Simulation summary

| Compound | Space group | Case | Method | Remark | Result | experiment |
|---|---|---|---|---|---|---|
| KRu4O8 | I4/m | +1% uniaxial strain along [001] | PBE | - | electronic density of states near the Fermi level (within about 0.4 eV) 0.673 states/eV per atom; energy relative to the unstrained structure 1.080 meV per atom; tension-positive uniaxial stress 3.280 GPa | - |
| cadmium diiodide (CdI2) | - | nanosheet, biaxially strained in plane by +2% | HSE06@PBE | - | theoretical smallest direct gap 3.570 eV | - |
| NiO | Fm-3m | +2.4% biaxial strain in the (001) plane, other dimensions held | PBE | not the ground state; doubtful | electronic density of states near the Fermi level (within about 0.2 eV) 1.023 states/eV per atom; mean magnitude of the group velocity on the Fermi surface 3.900 10⁵ m/s; highest spin magnetic moment among all atomic sites 0.001 μ_B; energy relative to the unstrained structure 57.76 meV per atom; mean in-plane stress (negative in compression) 13.90 GPa; spin polarization ratio near the Fermi energy 8.54 % | unstrained NiO (Fm-3m): ordered moment = 1.8 μB (for Ni, antiferromagnetic) |
| MoNbTe4 | - | nanosheet, biaxially strained in plane by +2% | LDA | - | electronic density of states near the Fermi level (within about 0.2 eV) 0.781 states/eV per atom | - |
| LiAs | P212121 | at 3 GPa | PBEsol | doubtful | theoretical band-gap energy 0.38 eV | - |
| Mg2HgSeTe2 | P3m1 | under biaxial strain of +1.2% in the (0001) plane | PBE+D3(BJ) | - | theoretical smallest direct gap 0.634 eV | - |
| praseodymium oxide chloride (PrOCl) | P4/nmm | under biaxial strain of +1.5% in the (001) plane | PBE | - | electronic density of states near the Fermi level (within about 0.2 eV) 3.934 states/eV per atom; spin polarization ratio near the Fermi energy 100 %; highest spin magnetic moment among all atomic sites 1.955 μ_B | - |
| SnSiO4 | P63 | - | MACE-MPA-0 (machine-learned potential) | - | lowest optical-branch frequency at the BZ center (negative for an imaginary mode) -66.14 cm-1 | - |